DFT results

r2SCAN run on InP (F-43m) with Be replacing 1.56% of the In atoms (3.1×10²⁰ cm⁻³), periodic dopant array, charge state q = 0, cell fixed to the undoped r2SCAN+rVV10 lattice, no SOC (remark: the same calculation in HSE06 missed its lab check) finished: upward shift of the absorption onset energy = 0.215 eV, free-hole optical mass m_opt = 0.505 m_e, unscreened plasma frequency = 0.915 eV
RPBE//rev-vdW-DF2 run on Mo(CH2CHCH2)(CH2CHCH) adsorbed on the Mo (110) facet (remark: the same calculation in rev-vdW-DF2 missed its lab check; some starts fell apart, so it may be short-lived) finished: formation energy (reference species: Mo(s), CH4(g), H2(g)) = 6.17 eV
HSE06 run on diamond-cubic germanium in Fd-3m, substitutional cobalt (remark: an unsure finite-size correction; spin-orbit coupling matters here, and is left out; less sure for a partly filled d or f shell; this method missed its lab check) finished: E(0/−) - E_VBM = 0.09 eV, E_CBM - E(0/−) = 0.67 eV; vs experiment: Ge (Fd-3m): defect level above the valence band 0.25 eV (for Co, 300 K, acceptor), defect level below the conduction band 0.3 eV (for Co, acceptor)
ωB97M-V//ωB97X-D3(BJ) run on gas-phase dissociative electron attachment e⁻ + Sb(vinyl)Cl2 → SbCl2 + C2H3⁻ (remark: not checked against measurements) finished: reaction threshold energy from thermochemistry at 0 K = 2.11 eV
RPBE//rev-vdW-DF2 run on surface dissociation step Al(C2H5)Cl* + * → Al(C2H5)* + Cl* on Al/Sc-terminated Al3Sc(111) finished: activation barrier relative to the adsorbed reactant = 0.15 eV
r²SCAN+rVV10 run on vacancy-compensated Ba-doped Pca2₁ ZrO2, Ba on 6.25% of cation sites and vacancies on 3.12% of O sites, no applied stress, one SQS realization with cell contents Zr30Ba2O62 finished: mean static dielectric constant at fixed strain = 25.9, static relative permittivity ε_r along the long axis a at constant strain = 22.7, clamped static relative permittivity along b = 25.7, ε_cc(0) at fixed strain, c being the polar axis = 29.1
r2SCAN run on monoclinic hafnium zirconate in Pc, tantalum-for-hafnium substitution, polar orthorhombic, layer-by-layer Hf/Zr ordering on (001), defect charge +1 (remark: such values missed their lab check, which had only other elements) finished: average change in zirconium 3d binding energy from its perfect-crystal value for 2 atoms 3.4 Å from the defect center (initial-state approximation) = 0.18 eV, average change in zirconium 3d binding energy from its perfect-crystal value for 2 atoms 3.5 Å from the defect center (initial-state approximation) = 0.15 eV, initial-state Zr 3d core-level binding energy shift relative to the pristine crystal for an atom 3.7 Å from the defect center = 0.24 eV
ωB97M-V//ωB97X-D3(BJ) run on gaseous Ir(iPr-amd), name: (N,N'-diisopropylacetamidinato)iridium (remark: a ground state's spin is unsure) finished: Ir(5d) character of the attached electron's orbital in the anion's rearranged structure = 79 %, N(2p) character of the attached electron's orbital in the anion's rearranged structure = 14 %, r_rms of the excess-electron orbital (rearranged anion) = 1.6 Å
HSE06 (partly with r²SCAN force constants) + T-matrix and Boltzmann transport run on zinc-blende GeSi in F-43m, manganese-for-silicon substitution, ordered host lattice, charge-neutral defect with 3 unpaired electron spins, N_defect = 1 x 10^20 cm^-3 (remark: the same calculation in r2SCAN missed its lab check; leaves out scattering by the defect's spin or reorientation; rough, as its electronic state depends on the k-points; the real, disordered material conducts heat much less well) finished: lattice thermal conductivity at 300 K with defect scattering from the mass difference only = 113 W/(m·K), κ_L (300 K, defect IFC perturbation only) = 31.3 W/(m·K)
transition-state theory on rev-vdW-DF2//r²SCAN+rVV10 run on amorphous Al2O3 with 7.2 OH per nm², bis(cyclopentadienyl)dihydridomolybdenum adsorbed on a full inhibitor layer of acetic acid (bound by AcOH + OH* → C2H3O2* + H2O; 5.4 per nm²), 1.11 nm² cell (remark: not checked against measurements; one patch of a glass that a learned potential made; the reference layer relaxed to a lower form; the slab has a lower form; with estimated vibrations) finished: Arrhenius parameter E_a of molecular desorption at 250 °C = 0.43 eV, log10 of the rate constant for non-dissociative desorption in s⁻¹ at 150 °C = 11.9, log10 of the rate constant for non-dissociative desorption in s⁻¹ at 250 °C = 12.9
r2SCAN run on β-Ga2O3 in C2/m, N on O's site next to interstitial Ga, charge +2, at a 3-fold site of O and a 4-fold site of Ga, C1 but nearly Cs symmetry, atom: the defect's N, with 4 Ga as neighbours finished: largest eigenvalue of the on-site force-constant matrix (all other atoms held fixed) = 33.1 eV/Å², second-largest eigenvalue of the single-atom Hessian (all other atoms frozen) = 23.8 eV/Å², smallest eigenvalue of the on-site force-constant matrix with all other atoms held fixed = 17.2 eV/Å²
PBEsol run on B-doped rocksalt AlN with 6.25% of the cation sites substituted, no applied stress, one SQS realization with cell contents Al45B3N48 (remark: not checked against measurements) finished: a = 4.048 Å